First-principles data

At the r2SCAN meta-GGA level, trigonal Ca3N (P-3m1) shows a resistivity at 300 K of a square wire 8 nm wide in r2SCAN of 16.1 μΩ cm and a product of density and phonon-limited resistivity at 300 K of 17.1 μΩ cm g/cm³. According to r2SCAN meta-GGA, tetragonal Mg2Pd (I4/mmm) has a resistivity at 300 K of a square wire 8 nm wide in r2SCAN of 15.2 μΩ cm. According to r2SCAN meta-GGA, cubic CuSe (F-43m) has a resistivity at 300 K of a square wire 8 nm wide in r2SCAN of 28.5 μΩ cm. According to r2SCAN meta-GGA, cubic BaCd (Pm-3m) has a resistivity at 300 K of a square wire 8 nm wide in r2SCAN of 38.0 μΩ cm.